DFT results

At the r2SCAN level, the Hf1 Mo1 Tc1(001) surface in Cmcm shows a surface energy per unit area of 2.71 J/m2.
At the RPBE level, the (0001) surface of La2NF in R-3m shows a RPBE ΔE_ads(*O) of -2.561 eV.
At the r2SCAN+rVV10 level, dysprosium diselenide in P4/nmm shows a D_calc of 7.91 g/cc, a ΔE vs. competing phases of 27 meV atom⁻¹ and an electronic DOS g(E_F) of 0.13 per eV per atom.
At the r2SCAN level, B2 Ge1 Mn5 in I4/mcm shows a D_calc of 7.15 g/cc, a ΔE vs. competing phases of 53 meV atom⁻¹, an E_coh of 4.31 eV/atom and an electronic DOS g(E_F) of 0.57 per eV per atom.
At the r2SCAN level, Ge2 O1 Ra4 in P2_1/m shows a D_calc of 6.58 g/cc, a ΔE vs. competing phases of 90 meV atom⁻¹, an E_coh of 3.36 eV/atom and an electronic DOS g(E_F) of 0.18 per eV per atom.
According to HSE06, SrB4O7 in Pmn21 has a minimum vertical separation between the two lowest conduction bands near the CBM (HSE06, up to 5 eV) of 0.30 eV.
According to r2SCAN, Mo6 Sr1 Te6 in P-6 has a mean atomic volume of 27.0 Å³/atom.
According to r2SCAN+rVV10, Ga3 Zr5 in P6_3/mcm has an E_f of -0.59 eV/atom.